First-principles data

According to Stillinger-Weber (force field), Hg3SSe2 [Cc] has a G_VRH of 20.43 GPa, a Hill-averaged Young's modulus of 54.72 GPa, a highest Gamma-point phonon wavenumber of the calculated cell of 336.9 cm-1, a ν (Hill average) of 0.339, a speed of sound (longitudinal, polycrystalline) of 3.220 km/s and a polycrystalline shear wave velocity of 1.589 km/s.